DFT results

## PrFeGe<sub>3</sub> (I4mm), (110)-oriented surface, 2 Ge termination above PrFeGe and, on the other side, PrFeGe termination above 2 Ge
DFT-r2SCAN results
averaged surface energy E<sub>surf</sub>: 1.08 J m⁻²
average isotropic surface stress (positive = tensile): 0.0 N/m

## lanthanum zirconate (C2/m), Mn<sub>Zr</sub> defect
DFT-HSE06 results
(−/2−) CTL above the VBM: 3.33 eV
(−/2−) CTL below the CBM: 2.31 eV

## HfCuGe (Pnma), (210)-oriented surface, Ge termination above Hf
DFT-r2SCAN results
directionally averaged tensile surface stress: 2.7 N/m

## Pb<sub>5</sub>Ti<sub>5</sub>O<sub>14</sub> (P1), H<sub>i</sub> defect
r2SCAN with HSE06 band edges results
remark: further charges may be stable
(+/0) CTL above the VBM: 1.22 eV
(+/0) CTL below the CBM: 0.16 eV

## YAl7N8 (Cm), Al vacancy, site 4b at 0.35 0.25 0.18
r2SCAN with HSE06 band edges results
remark: further charges may be stable
(+/0) CTL above the VBM: 1.46 eV
(+/0) CTL below the CBM: 3.07 eV
(0/−) CTL above the VBM: 1.54 eV
(0/−) CTL below the CBM: 2.99 eV
(−/2−) CTL above the VBM: 2.29 eV
(−/2−) CTL below the CBM: 2.24 eV

## CuNbTe2 (P21/m)
DFT-r2SCAN results
total DOS at the Fermi energy calculated with SOC: 0.33 per eV per atom

## CaAg2SiSe4 (I222), Ag vacancy, in the growth that favours it most
r2SCAN+rVV10 with HSE06 band edges results
remark: Its formation energy is below zero at every Fermi level, so either the crystal takes up this defect in bulk, or a competing phase that would limit it isn't listed
formation energy E<sub>f</sub> of the defect with charge 0 for a Fermi level at the top of the valence band: -0.70 eV
formation energy E<sub>f</sub> of the defect with charge -1 for a Fermi level at the top of the valence band: -0.68 eV

## CsCdBr3 (P63/mmc), O on Br's site
r2SCAN+rVV10 with HSE06 band edges results
no. of unpaired electrons for defect charge +1: 0.00
no. of unpaired electrons for defect charge 0: 1
no. of unpaired electrons for defect charge -1: 0.00